Computed values

Compound & Symmetry & Functional & Remark & Result \\
\hline
Ga₂In₂Ba & #139 & r²SCAN & - & lattice constant a 4.787 Å; lattice constant c 11.30 Å; volumetric mass density 6.494 g/cm^3; average nearest-neighbor distance 2.882 Å; shortest Ba nearest-neighbour distance 3.616 Å; longest Ba bond length in the first coordination shell 3.703 Å \\
SrCuZn2Ga & Imm2 & HSE06 & without LO-TO splitting & highest-frequency Γ mode without LO–TO splitting 176 cm^-1 \\
SnPb₃S₄ & #38 & r²SCAN & - & calculated minimum direct band gap 1.220 eV \\
ordered MgNi₂As₁.₅P₀.₅ & #38 & r²SCAN & - & density of electronic states g(E) within roughly 0.4 eV on either side of the Fermi level 0.442 states/eV per atom; highest Γ-point phonon frequency of the simulation cell 411.0 cm^-1 \\